Calculated properties

We ran DFT-r2SCAN on TiNb4Tc5 (space group P4/mmm) and found that its reflection dip wavelength λ_dip is 470 nm and its reflectance at the dip is 57 %.